Computed values

compound  system  method  remark  n-type Schottky barrier with polarisation pointing towards the interface [eV]
ferroelectric o-phase (Pca21) Hf0.5Zr0.5O2 (001) layer between two grounded Ti-terminated TiN (111) contacts  film: 8 cation layers of ordered alloy, electrodes: rock-salt TiN strained to film, model: abrupt and single-domain, P reference: cubic fluorite, top interface: 1/2 N added per outermost cation, P direction: toward top  TASK on r²SCAN+rVV10 geometries  the same calculation in HSE06 missed its lab check; a band edge is near the Fermi level in r2SCAN+rVV10, so carriers may spill into the film; electrons in the film probably pin an interface's barrier  0.22